DFT results

[PBEsol ΔSCF on r2SCAN+rVV10 geometries] dried a-SiO2 with strained, exposed Si atoms and 1.4 free OH groups per nm², O atom (bonded to H and C; accepting an H bond from O, donating an H bond to O) of intact adsorbed tBuCOOH, surface coverage 0.69 nm⁻² (remark: its lab check passed, but had no case like this; one small patch, and a learned potential made the glass; the surface is metastable, as it has a lower form; at best metastable, as a reacted form is lower): O 1s BE (vs. E_vac of the adsorbate-free surface, one-point calibration to experiment) = 539.89 eV, O 1s CLS relative to the substrate component = 1.72 eV